1. the reaction (CH3)2NNH2* → CH3N(CH2)NH2* + H* on Ru(0001) precovered with 9.8 O per nm², 1.02 nm² cell: rev-vdW-DF2 (remark: this method missed its lab check on clean surfaces' barriers) activation barrier relative to the adsorbed reactant 1.12 eV, TS energy shift, covered minus clean surface, gas-referenced 0.37 eV
2. the reaction HCO* → CO* + H* on Rh(100): optB88-vdW//rev-vdW-DF2 (remark: the same calculation in rev-vdW-DF2 missed its lab check) activation barrier relative to the adsorbed reactant 0.56 eV
3. reaction MoO2(acac)2* → MoO2(CH3C(O)CC(CH3)O)(acac)* + H* on Mo(110) precovered with 14.3 Zn per nm², 1.75 nm² cell, acac: acetylacetonate: optB88-vdW//rev-vdW-DF2 (remark: the same calculation in rev-vdW-DF2 missed its lab check on clean surfaces' barriers) activation barrier relative to the adsorbed reactant 2.12 eV, apparent activation energy relative to the gas-phase reactant 0.17 eV
4. reaction Ni(tmeda)Cl* → Ni(tmeda)* + Cl* on Al-terminated NiAl(100), tmeda: tetramethylethylenediamine: r²SCAN+rVV10//rev-vdW-DF2 (remark: the same calculation in rev-vdW-DF2 missed its lab check) activation barrier relative to the adsorbed reactant 0.23 eV
5. bond-breaking step that turns adsorbed RuH<sub>2</sub>(PF<sub>3</sub>)<sub>3</sub> into adsorbed RuH(PF<sub>3</sub>)<sub>3</sub> plus hydrogen adatom on Al/Ru-terminated RuAl(110): rev-vdW-DF2 (remark: this method missed its lab check) activation barrier relative to the adsorbed reactant 0.01 eV
6. dissociation of adsorbed SiF<sub>3</sub>I into adsorbed SiF<sub>2</sub>I and F on Ni/Si-terminated NiSi(010) (b < a < c setting): RPBE//rev-vdW-DF2 (remark: the path may rise further; only an estimate, as no saddle converged; the reactant is unbound in this method, so this means little) activation barrier relative to the adsorbed reactant 0.47 eV
7. dissociation of adsorbed C<sub>2</sub>H<sub>5</sub> into adsorbed C<sub>2</sub>H<sub>4</sub> and H on Mo/Si-terminated tetragonal MoSi<sub>2</sub>(110): r²SCAN+rVV10//rev-vdW-DF2 (remark: the same calculation in rev-vdW-DF2 missed its lab check) activation barrier relative to the adsorbed reactant 0.62 eV
8. elementary step *SiBrI<sub>2</sub> → *SiBrI + *I over Sc/Si-terminated ScSi(010) (lattice parameters ordered c < a < b): r²SCAN+rVV10//rev-vdW-DF2 (remark: the same calculation in rev-vdW-DF2 missed its lab check; further bonds break past the saddle) activation barrier relative to the adsorbed reactant 0.04 eV
9. reaction Ti(CH3)Cl3* → Ti(CH2)Cl3* + H* on Al-terminated γ-TiAl(110) precovered with 3.7 CH3CH(CH2)CH3 per nm², 1.37 nm² surface supercell: rev-vdW-DF2 (remark: this method missed its lab check on clean surfaces' barriers; the layer rearranges into a higher form than its reference, and a lower one may exist; the barrier may be too high, as the path starts above the reactants' lowest state; the surface itself rearranges; may include a further rebuilding of the surface) activation barrier relative to the adsorbed reactant 0.52 eV
10. the reaction Ir(MeCp)(cod)* → Ir(cyclo[C(CH2)CHCHCHCH])(cod)* + H* on Ir(211), cod: 1,5-cyclooctadiene: rev-vdW-DF2 (remark: this method missed its lab check; an adsorbate's ring lies on the surface, and has nearly left its metal) activation barrier relative to the adsorbed reactant 0.50 eV
11. reaction Hf(cyclo[CCHCHCHCH])Cp(NH)Cl* → HfCp(NH)Cl* + cyclo[CCHCHCHCH]* on Hf/N-terminated HfN(100): optB88-vdW//rev-vdW-DF2 (remark: the same calculation in rev-vdW-DF2 missed its lab check; DFT didn't follow the whole path) activation barrier relative to the adsorbed reactant 0.94 eV
12. the reaction CH3CHCH2* → CH2CHCH2* + H* on Pt(111): optB88-vdW//rev-vdW-DF2 (remark: the same calculation in rev-vdW-DF2 missed its lab check) activation barrier relative to the adsorbed reactant 0.88 eV, apparent activation energy relative to the gas-phase reactant -0.60 eV